wurtzite GaN alloyed with Lu at 16.7% of the cation sites, (0001) film, biaxial strain ε = -1%, one quasi-random cation arrangement in a Ga₄₀Lu₈N₄₈ cell by r²SCAN+rVV10 -> average Bader charge of Ga 1.65 e, average Bader charge of Lu 1.95 e, average Bader charge of N -1.70 e